Task: estimate the DFT-PBEsol result for ilmenite-type lithium tantalate.
Answer: mass density 7.036 g/cc, average nearest-neighbor distance 1.959 Å, a-axis length 5.209 Å, lattice parameter c 14.21 Å and average distance from Ta to its 6 nearest neighbors 2.001 Å
Measurements on LiTaO3 (R3c) find a density of 7450 kg/m³ (single crystal, trigonal 3m).

Task: estimate the DFT-PBE result for Hf4CN3 in Pm-3m.
Answer: mass density 13.43 g/cc, average nearest-neighbor distance 2.281 Å, a-axis length 4.562 Å, average distance from N to its 6 nearest neighbors 2.281 Å and average distance from C to its 6 nearest neighbors 2.281 Å

Q: What does DFT-PBE give for Pt3PdSi4 in #26?
A: The mass density is 10.91 g/cc, the average nearest-neighbor distance is 2.442 Å, the a-axis length is 3.593 Å, the cell parameter along the b axis is 12.06 Å, the lattice parameter c is 5.646 Å and the average distance from Pd to its 10 nearest neighbors is 2.693 Å.

Task: estimate the DFT-PBEsol result for RhCo2Ni2 in #71.
Answer: mass density 10.07 g/cc, average nearest-neighbor distance 2.418 Å, a-axis length 2.521 Å, cell parameter along the b axis 3.523 Å, lattice parameter c 12.55 Å and average distance from Co to its 12 nearest neighbors 2.483 Å

Q: What does r2SCAN+D3(BJ) give for Ga8TeSSe6 in Cm?
A: The mass density is 4.979 g/cc, the average nearest-neighbor distance is 2.439 Å, the a-axis length is 32.83 Å, the cell parameter along the b axis is 3.777 Å, the lattice parameter c is 6.527 Å and the conventional unit-cell parameter β is 100.9 deg.

Q: What does DFT-PBE give for SnSi4C5 in #44?
A: The mass density is 4.188 g/cc, the average nearest-neighbor distance is 1.918 Å, the a-axis length is 3.189 Å, the cell parameter along the b axis is 16.02 Å, the lattice parameter c is 4.520 Å and the average distance from C to its 4 nearest neighbors is 1.962 Å.

Q: What does DFT-PBEsol give for Al4P3As in #8?
A: The mass density is 2.723 g/cc, the average nearest-neighbor distance is 2.376 Å, the a-axis length is 12.94 Å, the cell parameter along the b axis is 3.904 Å, the lattice parameter c is 6.760 Å and the conventional unit-cell parameter β is 100.0 deg.

Task: estimate the DFT-PBE result for L12-ordered CuPt3.
Answer: mass density 18.24 g/cc, average nearest-neighbor distance 2.754 Å, a-axis length 3.894 Å, average distance from Pt to its 12 nearest neighbors 2.754 Å and average distance from Cu to its 12 nearest neighbors 2.754 Å

Q: What does DFT-PBE give for MgZnSi2P3N in #1?
A: The mass density is 3.002 g/cc, the average nearest-neighbor distance is 2.048 Å, the a-axis length is 5.909 Å, the cell parameter along the b axis is 6.344 Å, the lattice parameter c is 7.466 Å and the average distance from N to its 2 nearest neighbors is 1.779 Å.

Task: estimate the DFT-PBE result for Cd3PbSe4 in #221.
Answer: mass density 7.072 g/cc, average nearest-neighbor distance 2.934 Å, a-axis length 5.867 Å, average distance from Pb to its 6 nearest neighbors 2.934 Å and average distance from Cd to its 6 nearest neighbors 2.934 Å

Q: What does DFT-PBEsol give for Mg2HfTiO6 in #123?
A: The mass density is 5.101 g/cc, the average nearest-neighbor distance is 2.096 Å, the a-axis length is 5.532 Å, the lattice parameter c is 3.947 Å and the average distance from Mg to its 12 nearest neighbors is 2.775 Å.

Task: estimate the DFT-PBEsol result for Hf2AlRu3 in #164.
Answer: mass density 12.38 g/cc, average nearest-neighbor distance 2.649 Å, a-axis length 4.455 Å, lattice parameter c 5.364 Å, average distance from Hf to its 8 nearest neighbors 2.711 Å and average distance from Al to its 8 nearest neighbors 2.718 Å

Q: What does DFT-PBEsol give for AlIn3Sb4 in #215?
A: The mass density is 5.371 g/cc, the average nearest-neighbor distance is 2.738 Å, the a-axis length is 6.426 Å and the average distance from Sb to its 4 nearest neighbors is 2.784 Å.

Task: estimate the DFT-PBE result for WTeMoO9 in P3m1.
Answer: mass density 5.525 g/cc, average nearest-neighbor distance 1.901 Å, a-axis length 5.387 Å, lattice parameter c 6.594 Å, average distance from W to its 6 nearest neighbors 1.908 Å and average distance from Te to its 6 nearest neighbors 1.904 Å

Q: What does DFT-PBEsol give for NaH4PO5 in #11?
A: The mass density is 2.182 g/cc, the average nearest-neighbor distance is 1.276 Å, the a-axis length is 5.368 Å, the cell parameter along the b axis is 6.899 Å, the lattice parameter c is 5.682 Å and the conventional unit-cell parameter β is 93.48 deg.
When NaH4PO5 (phase not stated) is measured, the density is 2.04 g/cm³ (orthorhombic).

Task: estimate the DFT-PBEsol result for NaLiH2 in #123.
Answer: mass density 1.195 g/cc, average nearest-neighbor distance 2.225 Å, average distance from Li to its 6 nearest neighbors 2.230 Å and average distance from Na to its 6 nearest neighbors 2.230 Å